Compound  Case  Method  Remark  Mean radius R1 of the first coordination shell of Mg [Å]  Displacement Δr of Mg relative to the host lattice site [Å]  ⟨dNN⟩ of the replaced atom in the pure host [Å]
F-43m AlP containing 3.8×10²⁰ cm⁻³ of Mg_Al defects (1.56% of Al sites)  periodic impurity array (q = 0), undoped r2SCAN latt. params., site sym. -43m  r2SCAN  not checked against measurements  2.487  0.00  2.372